First-principles data

Formula & Symmetry & Case & Method & Result & lab value \\
\hline
B$_2$AsSb & R3m & - & GGA-PBEsol & volume 15.8 A^3/atom & - \\
BaO & P6$_3$/mmc & under an applied pressure of 2 GPa & M08-HX & computed energy gap 4.96 eV & BaO (phase not stated) at ambient pressure: band gap = 3.98 eV (2 K, direct, at X) \\